platinum selenide PtSe2, V_Se^{0} defect in a sheet, in the selenium-rich limit, using a cell of 36 atoms by LDA (remark: doubtful: it includes the strain energy of another functional's geometry) → formation energy 2.46 eV
zirconium tin sulfide ZrSn2S6 (C2/m) by GLLB-SC → electron effective mass 0.82 electron masses
rock-salt TlBr, (001) facet, film 13.5 angstroms in thickness by PBE0@PBE → computed smallest direct gap 4.178 eV; vs experiment: bulk TlBr (CsCl structure, Pm-3m): smallest direct gap 3.02 eV (4.2 K, X6+ to X6-)
kalsilite (KAlSiO4) (P6_3), Sb_Si defect, site fraction 1/6 by PBE0 (remark: doubtful) → computed widest gap near the Fermi level 2.678 eV